Computed values

Sc6Co5Pt (Cmmm) | r²SCAN | states at Fermi level with spin-orbit coupling: 0.35 per eV per atom | cohesive energy with spin-orbit coupling: 4.85 eV/atom